SnSiO4 [Cmmm] was studied in WC, where its electron band mass equals 0.27 m0.